Pb2S2SeSn2Te in Cm, #8 was studied in GLLB-SC (remark: doubtful), where its CBM effective mass equals 0.16 m₀.

Within r2SCAN+D3(BJ), InS3Si in P-31m, #162 is found to have a CBM effective mass of 0.23 m₀.